Calculated properties

r²SCAN run on orthorhombic Mo₂RuB₂ [Pnnm, No. 58], Cr in dilute solid solution (remark: it replaces Mo) finished: heat of solution at saturation = 0.13 eV, change of volume = -3.1 Å³ per solute atom, solute moment = 1.7 μB